| Compound | Space group | Functional | Remark | Maximum zone-center phonon frequency (no LO-TO splitting) [cm-1] |
|---|---|---|---|---|
| Ta2O5 | Cmmm | r²SCAN | without LO-TO splitting | 859 |